Hafnium substituting for aluminum paired with hafnium substituting for aluminum (Hf_Al–Hf_Al) in alpha-Al₂O₃ (charge +1, spin 1/2, about D3 symmetry, nucleus: O with 2 Al at 1.87 Å and 2 Hf at 2.15 Å, 2.15 Å from the atom with the most spin, mean of 3 alike) was studied in DD-PBE0 on HSE06 geometries, where its isotropic ¹⁷O hyperfine coupling a equals -10.7 MHz, its axial ¹⁷O hyperfine coupling b (A∥ = a + 2b) equals -5.37 MHz, its quadrupole coupling eQVzz/h of ¹⁷O equals -2.84 MHz and its net spin on the atom (in its Voronoi cell) equals 0.055 electrons.